{"formula": "ordered Sn0.75Ge0.25", "sg": "P-4m2", "xc": "DFT (r2SCAN)", "enthalpy of formation [eV atom⁻¹]": 0.04}